Relaxed structures from a DFT study of an O vacancy near the interface of ZrO2/SiO2 on Si(001)

They can include metastable forms and reference structures, such as a clean host or a free molecule. Learned potentials proposed many of the starting structures, and made any amorphous part.

A periodic cell (H4O129Si122Zr33, charge +2), relaxed in HSE06:
288
Lattice="10.8885 0 0 0 10.8885 0 1.0815 -0.3679 38.1182" pbc="T T T"
O 2.856 2.749 0.137
O 8.319 8.122 0.195
Si 4.029 3.873 0.318
Si 9.454 9.28 0.321
Si 1.99 7.071 0.438
Si 4.083 9.402 0.447
Si 1.594 1.766 0.453
Si 7.191 6.997 0.519
Si 7.498 1.811 0.583
Si 9.164 3.586 0.635
Si 2.813 0.072 1.639
Si 0.228 8.163 1.596
Si 8.462 0.035 1.74
Si 5.663 2.79 1.674
Si 8.292 5.401 1.813
Si 3.021 5.474 1.755
Si 5.62 8.214 1.764
Si 0.091 2.785 1.881
Si 4.258 1.394 3.001
Si 9.765 6.803 3.029
Si 1.52 9.555 3.031
Si 1.547 4.175 3.102
Si 7.018 9.587 3.073
Si 9.771 1.309 3.212
Si 6.915 4.117 3.175
Si 4.338 6.819 3.154
Si 5.614 0.043 4.406
Si 2.915 2.752 4.4
Si 2.904 8.206 4.407
Si 8.387 8.18 4.394
Si 0.241 -0.035 4.519
Si 8.337 2.722 4.455
Si 0.199 5.504 4.468
Si 5.635 5.477 4.556
Si 1.593 1.387 5.811
Si 6.969 1.379 5.798
Si 4.238 4.094 5.822
Si 9.719 4.103 5.796
Si 7.045 6.848 5.827
Si 1.557 6.863 5.801
Si 9.721 9.512 5.817
Si 4.273 9.557 5.785
Si 8.348 0.013 7.129
Si 2.897 5.487 7.15
Si 2.937 0.03 7.179
Si 5.623 2.742 7.156
Si 11.088 2.741 7.151
Si 8.38 5.462 7.183
Si 5.647 8.203 7.156
Si 11.082 8.174 7.182
Si 4.301 1.389 8.541
Si 9.702 1.374 8.493
Si 1.549 4.129 8.504
Si 6.985 4.094 8.515
Si 4.279 6.822 8.51
Si 1.557 9.541 8.519
Si 7.015 9.561 8.516
Si 9.733 6.821 8.554
Si 11.04 -0.01 9.845
Si 2.939 2.797 9.847
Si 5.682 0.033 9.883
Si 8.332 2.719 9.868
Si 5.633 5.457 9.876
Si 11.088 5.456 9.898
Si 2.937 8.191 9.876
Si 8.354 8.193 9.889
Si 1.545 1.393 11.084
Si 9.672 4.1 11.206
Si 1.571 6.831 11.236
Si 6.976 6.831 11.229
Si 4.345 9.542 11.214
Si 7.014 1.366 11.302
Si 4.301 4.113 11.283
Si 9.689 9.549 11.283
Si 2.958 0.1 12.403
Si 11.04 2.665 12.443
Si 2.95 5.519 12.618
Si 8.333 5.486 12.578
Si 11.091 8.185 12.592
Si 8.313 -0.03 12.716
Si 5.66 2.736 12.665
Si 5.671 8.184 12.65
Si 1.509 4.047 13.721
Si 1.66 9.62 13.742
Si 4.265 1.317 13.94
Si 9.767 1.339 13.947
Si 7.008 4.137 14.013
Si 9.715 6.833 13.958
Si 4.248 6.909 14.063
Si 6.987 9.488 14.176
Si 2.604 2.518 15.066
Si 10.915 5.187 15.08
Si 0.552 0.197 15.157
Si 8.706 2.996 15.192
Si 3.267 8.765 15.203
Si 5.071 10.399 15.245
Si 5.859 5.761 15.321
Si 8.219 7.858 15.496
O 1.555 1.396 15.639
O 9.822 4.098 15.712
O 7.043 6.774 15.804
H 0.806 5.805 16.178
O 3.041 3.347 16.409
O 8.105 2.26 16.535
O 11.179 10.238 16.552
H 5.333 -0.066 16.653
O 5.175 5.34 16.75
O 2.462 8.612 16.67
O 8.864 8.098 17.019
Si 1.265 9.34 17.492
Si 2.579 3.404 17.942
Si 7.862 2.717 18.05
O 6.458 3.515 18.127
O 1.063 4.002 18.106
O 10.016 5.932 18.054
Si 5.303 4.641 18.173
Si 9.774 7.523 18.228
O 11.206 8.265 18.252
O 9.222 3.48 18.545
O 2.644 1.921 18.566
Si 10.495 4.503 18.641
O 1.966 10.245 18.648
O 3.804 4.218 18.663
O 7.579 1.452 19.001
O 5.879 5.611 19.365
Si 2.055 0.739 19.451
O 9.053 7.74 19.72
O 0.565 1.218 19.917
O 6.684 10.065 20.027
O 10.705 4.714 20.241
Si 7.579 0.52 20.288
O 9.146 0.159 20.57
O 2.96 0.539 20.79
Si 6.327 5.162 20.847
Si 10.426 0.96 21.099
O 7.772 4.519 21.148
Si 9.183 7.928 21.317
Zr 5.984 8.764 21.289
O 5.253 4.094 21.474
O 7.083 1.195 21.675
O 3.221 5.733 21.716
O 6.284 6.577 21.663
Zr 9.679 4.387 21.793
O 10.286 8.906 21.838
O 10.029 2.328 21.947
O 2.787 3.113 22.143
O 4.189 8.19 22.052
O 7.796 8.465 22.095
Si 3.84 4.316 22.169
O 9.311 6.51 22.167
O 1.582 7.722 22.196
O 11.157 0.248 22.377
Si 3.021 7.153 22.448
O 5.433 10.206 22.627
Zr 3.128 0.987 22.667
O 11.255 4.699 23.16
Zr 0.742 9.219 23.215
Zr 7.54 6.546 23.417
O 2.673 9.98 23.399
Zr 6.58 0.832 23.547
O 4.815 1.839 23.629
O 1.658 1.727 23.82
O 3.848 4.49 23.846
Zr 10.446 1.495 24.001
O 8.838 4.792 24.026
O 8.424 1.929 24.122
O 6.45 4.973 24.088
O 3.311 7.106 24.108
Zr 1.833 3.734 24.172
Zr 4.492 9.161 24.242
O 5.861 7.481 24.377
Zr 10.467 5.952 24.678
O 11.45 7.805 24.736
O 8.756 7.321 24.847
O 6.416 10.12 24.903
O 10.626 10.595 24.876
Zr 4.834 5.826 25.034
Zr 7.54 3.564 25.17
O 11.025 2.981 25.32
O 3.961 0.179 25.354
O 1.429 5.424 25.395
O 6.528 1.709 25.607
Zr 4.497 2.145 25.804
O 2.713 3.02 25.965
O 3.499 8.701 26.04
Zr 2.027 7.249 26.143
O 5.602 4.108 26.222
O 10.076 6.032 26.69
O 3.741 6.097 26.686
Zr 6.795 -0.179 26.817
Zr 8.689 7.546 26.864
O 8.601 9.68 26.884
Zr 10.591 10.47 26.945
O 8.024 3.819 27.041
O 1.598 0.666 27.076
O 1.149 8.98 27.131
Zr 3.24 10.361 27.149
O 9.992 1.459 27.212
Zr 1 2.632 27.247
O 7.143 6.541 27.366
O 4.641 1.087 27.552
O 5.63 9.393 27.673
Zr 6.441 4.783 28.124
O 10.467 3.862 28.249
O 1.626 6.58 28.157
O 7.232 1.223 28.295
O 2.234 3.692 28.466
O 9.896 7.633 28.532
Zr 8.906 2.534 28.56
Zr 3.401 5.368 28.681
O 4.845 3.734 28.786
Zr 10.675 5.798 28.901
O 5.156 6.392 29.063
O 2.907 9.497 29.064
O 10.6 10.262 29.065
Zr 0.896 8.576 29.232
Zr 5.541 1.735 29.459
Zr 5.583 8.395 29.488
O 0.857 1.861 29.592
O 7.427 3.68 29.555
O 5.364 -0.249 30.032
O 3.623 1.482 30.049
O 7.305 8.285 30.331
O 9.213 1.895 30.429
Zr 2.305 2.967 30.432
O 11.415 6.986 30.4
O 2.719 5.134 30.49
Zr 10.877 0.492 30.811
O 9.784 4.719 30.83
Zr 3.505 10.383 30.8
O 4.444 8.544 31.118
O 1.069 9.477 31.086
O 5.896 2.544 31.404
Zr 7.996 3.294 31.611
O 1.936 0.933 31.849
Si 7.759 8.479 31.892
O 1.126 3.709 31.987
O 9.27 7.998 32.067
O 3.614 3.501 32.151
Si 10.657 4.571 32.178
O 7.153 4.993 32.222
O 7.519 10.015 32.325
Zr 11.239 7.944 32.397
O 9.894 0.169 32.499
O 2.485 7.278 32.518
Si 4.879 2.671 32.689
Zr 2.594 5.247 32.697
O 7.826 1.752 32.79
O 6.659 7.638 32.806
O 11.274 5.893 32.85
O 3.221 9.917 32.934
O 4.248 1.209 33.045
Si 8.387 0.275 33.092
O 4.827 6.048 33.132
Si 2.753 0.56 33.235
O 9.746 3.682 33.224
Si 6.478 6.029 33.235
Zr 4.129 8.028 33.25
O 5.447 3.371 34.035
O 11.147 8.802 34.148
O 1.925 0.823 34.544
O 2.507 5.27 34.621
O 8.159 0.066 34.689
O 7.228 5.92 34.66
Si 9.977 3.466 34.914
O 3.473 7.655 35.058
O 11.51 2.938 35.231
O 8.8 2.485 35.356
O 9.282 7.488 35.416
O 3.478 2.598 35.489
O 9.612 4.925 35.474
Si 5.107 2.846 35.576
Si 10.752 8.188 35.595
Si 7.79 1.259 35.735
O 6.187 1.613 35.681
Si 1.952 2.016 35.664
Si 8.493 6.1 35.682
Si 2.47 6.503 35.683
O 11.85 7.036 35.857
O 5.434 3.833 36.819
O 10.818 9.242 36.834
O 1.857 1.33 37.111
O 2.838 5.919 37.133
O 8.16 0.825 37.223
O 7.851 6.038 37.157
H 5.802 9.596 37.342
H 10.706 3.618 37.405
O 4.078 7.901 38.089

A periodic cell (H4O129Si122Zr33, charge -1, net moment 1 μB), relaxed in HSE06:
288
Lattice="10.8885 0 0 0 10.8885 0 1.0815 -0.3679 38.1182" pbc="T T T"
O 2.858 2.707 0.16
O 8.326 8.094 0.226
Si 4.034 3.83 0.317
Si 9.465 9.251 0.305
Si 1.6 1.71 0.444
Si 2.011 7.043 0.407
Si 7.208 6.959 0.536
Si 4.109 9.375 0.471
Si 7.51 1.783 0.608
Si 9.176 3.555 0.658
Si 0.247 8.133 1.58
Si 2.828 0.04 1.657
Si 8.482 0.001 1.749
Si 5.672 2.764 1.689
Si 3.029 5.445 1.745
Si 8.308 5.371 1.839
Si 5.639 8.177 1.786
Si 0.108 2.74 1.882
Si 4.272 1.367 3.017
Si 9.788 6.78 3.035
Si 1.529 9.519 3.038
Si 1.563 4.142 3.101
Si 7.038 9.557 3.089
Si 9.786 1.276 3.227
Si 6.921 4.09 3.196
Si 4.342 6.784 3.163
Si 5.631 0.015 4.416
Si 2.929 2.729 4.409
Si 2.914 8.176 4.413
Si 8.409 8.152 4.403
Si 8.35 2.692 4.461
Si 0.217 5.475 4.47
Si 0.258 10.822 4.528
Si 5.643 5.453 4.57
Si 1.609 1.361 5.82
Si 6.985 1.353 5.811
Si 4.25 4.067 5.838
Si 9.732 4.077 5.8
Si 1.571 6.834 5.81
Si 7.06 6.824 5.836
Si 4.285 9.53 5.792
Si 9.738 9.483 5.831
Si 8.364 -0.013 7.133
Si 2.955 0.007 7.181
Si 0.214 2.718 7.15
Si 5.64 2.716 7.16
Si 8.396 5.436 7.184
Si 2.911 5.463 7.156
Si 0.21 8.146 7.187
Si 5.663 8.181 7.157
Si 4.316 1.369 8.548
Si 9.716 1.354 8.495
Si 1.56 4.106 8.511
Si 7.001 4.072 8.518
Si 4.294 6.802 8.512
Si 1.575 9.518 8.521
Si 7.029 9.538 8.523
Si 9.746 6.796 8.559
Si 11.057 -0.028 9.836
Si 2.954 2.778 9.845
Si 5.697 0.013 9.883
Si 8.351 2.7 9.864
Si 5.649 5.437 9.869
Si 11.101 5.433 9.899
Si 2.957 8.174 9.871
Si 8.369 8.169 9.886
Si 1.562 1.373 11.082
Si 9.686 4.077 11.21
Si 1.59 6.814 11.23
Si 6.99 6.807 11.229
Si 4.36 9.524 11.217
Si 7.03 1.352 11.299
Si 4.317 4.098 11.281
Si 9.707 9.532 11.274
Si 2.97 0.083 12.402
Si 11.062 2.647 12.437
Si 2.972 5.511 12.613
Si 8.341 5.458 12.574
Si 5.685 8.168 12.64
Si 11.111 8.17 12.58
Si 8.335 -0.046 12.7
Si 5.678 2.726 12.659
Si 1.531 4.037 13.714
Si 1.672 9.604 13.748
Si 4.277 1.313 13.932
Si 9.784 1.321 13.938
Si 9.73 6.814 13.933
Si 7.016 4.12 14.029
Si 4.261 6.911 14.066
Si 7.01 9.47 14.156
Si 2.623 2.517 15.073
Si 10.929 5.176 15.063
Si 0.565 0.186 15.161
Si 8.724 2.969 15.194
Si 3.287 8.777 15.216
Si 5.099 10.395 15.223
Si 5.866 5.76 15.329
Si 8.248 7.844 15.472
O 1.569 1.391 15.613
O 9.837 4.085 15.683
O 7.069 6.765 15.787
H 0.815 5.798 16.161
O 3.041 3.321 16.43
O 8.169 2.216 16.543
H 5.374 -0.069 16.627
O 11.215 10.262 16.575
O 2.511 8.674 16.7
O 5.162 5.383 16.756
O 8.917 8.1 16.971
Si 1.304 9.381 17.538
Si 7.879 2.726 18.043
Si 2.585 3.396 17.974
O 6.473 3.522 17.994
O 1.073 4.013 18.118
O 10.048 5.948 18.053
Si 5.324 4.642 18.166
Si 9.802 7.541 18.216
O 11.242 8.273 18.237
O 9.229 3.509 18.523
O 2.643 1.925 18.618
O 3.827 4.214 18.654
Si 10.507 4.522 18.678
O 1.975 10.277 18.714
O 7.538 1.503 19.022
O 5.935 5.565 19.356
Si 2.052 0.769 19.554
O 9.046 7.805 19.662
O 11.434 1.246 19.951
O 6.647 10.124 20.053
Si 7.538 0.58 20.329
O 10.715 4.736 20.263
O 9.115 0.252 20.588
O 2.923 0.608 20.907
Si 6.369 5.204 20.873
Si 10.4 1.032 21.146
O 7.816 4.564 21.174
Si 9.202 8.018 21.265
Zr 5.976 8.825 21.358
O 5.279 4.175 21.526
O 6.342 6.673 21.579
O 7.046 1.257 21.705
O 10.365 8.964 21.699
O 3.259 5.785 21.78
Zr 9.728 4.49 21.884
O 10.046 2.423 21.969
O 4.143 8.256 22.008
O 9.313 6.601 22.098
O 7.846 8.584 22.066
O 2.846 3.182 22.249
Si 3.895 4.39 22.293
O 1.553 7.704 22.275
O 11.084 0.301 22.426
Si 3.021 7.203 22.499
O 5.401 10.285 22.663
Zr 3.12 1.052 22.824
O 11.284 4.837 23.248
Zr 0.69 9.239 23.234
Zr 7.582 6.643 23.389
O 2.589 9.983 23.381
Zr 6.576 0.882 23.604
O 4.867 1.943 23.668
O 1.606 1.849 23.836
O 3.862 4.61 23.948
Zr 10.438 1.568 24.049
O 8.857 4.891 24.021
O 6.474 5.041 23.96
O 8.413 2.009 24.097
O 3.348 7.219 24.164
O 5.894 7.627 24.172
Zr 4.443 9.225 24.241
Zr 1.849 3.859 24.264
O 10.645 -0.239 24.848
O 8.737 7.458 24.837
O 11.46 7.839 24.799
Zr 10.408 6.033 24.867
O 6.229 10.184 24.991
Zr 7.515 3.633 25.148
Zr 5.04 5.95 25.122
O 3.711 0.332 25.21
O 10.995 3.102 25.357
O 6.57 1.71 25.62
O 1.365 5.496 25.6
Zr 4.526 2.209 25.821
O 2.712 3.049 26.003
O 5.597 4.033 26.066
Zr 2.142 7.33 26.161
O 3.699 8.786 26.151
O 6.718 6.3 26.507
O 8.609 9.838 26.629
O 3.762 6.044 26.653
O 9.713 6.013 26.74
Zr 8.272 7.651 26.849
Zr 6.806 -0.187 26.872
Zr 10.528 10.481 26.922
O 1.476 0.814 27.001
O 7.996 3.759 27.042
O 1.253 9.141 27.026
Zr 3.023 10.483 27.055
O 9.945 1.511 27.179
Zr 0.94 2.764 27.269
O 4.718 0.913 27.47
O 6.508 8.865 27.693
Zr 6.519 4.923 28.027
O 1.948 6.928 28.221
O 9.886 7.916 28.198
O 7.27 1.177 28.31
O 10.393 3.953 28.328
O 2.257 3.792 28.462
Zr 8.901 2.528 28.566
O 4.915 3.689 28.622
Zr 3.383 5.487 28.662
Zr 9.9 5.886 28.867
O 5.265 6.395 28.998
O 2.777 9.72 29.033
O 10.602 10.347 29.017
Zr 11.684 8.516 29.142
Zr 5.606 1.908 29.356
O 0.891 1.894 29.524
Zr 5.814 8.338 29.541
O 7.304 3.485 29.578
O 5.425 10.499 29.804
O 3.733 1.519 30.041
O 11.018 6.97 30.271
O 9.246 1.869 30.448
Zr 2.346 2.973 30.361
O 2.902 5.111 30.537
O 7.414 8.181 30.557
Zr 3.631 10.367 30.676
Zr 10.884 0.493 30.755
O 9.529 4.649 30.935
O 0.895 9.372 31.045
O 4.456 8.488 31.059
O 5.842 2.514 31.426
Zr 7.914 3.254 31.592
O 1.943 0.873 31.773
O 1.056 3.701 31.832
Si 10.577 4.508 32.146
Si 7.716 8.407 32.13
O 3.506 3.392 32.244
O 7.078 4.942 32.288
Zr 11.161 7.891 32.334
O 2.423 7.218 32.431
O 9.174 7.858 32.411
O 9.875 0.094 32.455
O 7.464 9.957 32.487
Si 4.825 2.603 32.698
Zr 2.516 5.189 32.653
O 7.815 1.708 32.808
O 11.236 5.828 32.787
O 3.198 9.847 32.861
O 4.251 1.119 33.049
O 6.52 7.597 32.955
Si 8.407 0.247 33.111
Si 2.738 0.484 33.158
O 4.748 5.958 33.167
Zr 4.072 7.968 33.156
O 9.793 3.602 33.276
Si 6.391 5.951 33.31
O 5.428 3.298 34.042
O 11.182 8.715 34.138
O 1.927 0.783 34.486
O 2.436 5.232 34.605
O 8.258 0.066 34.73
O 7.198 5.847 34.718
Si 10.001 3.434 34.934
O 3.416 7.632 35.002
O 11.523 2.875 35.282
O 8.808 2.492 35.434
O 3.491 2.517 35.521
O 9.636 4.9 35.495
O 9.265 7.453 35.453
Si 1.964 1.932 35.644
Si 5.116 2.779 35.576
Si 2.449 6.472 35.645
Si 10.752 8.138 35.578
O 6.213 1.563 35.704
Si 8.492 6.052 35.695
Si 7.824 1.238 35.759
O 11.832 6.99 35.925
O 5.438 3.774 36.824
O 10.804 9.209 36.821
O 1.883 1.233 37.099
O 2.88 5.905 37.1
O 7.869 5.987 37.188
O 8.167 0.791 37.258
H 10.72 3.6 37.435
H 5.839 9.582 37.379
O 4.108 7.88 38.097
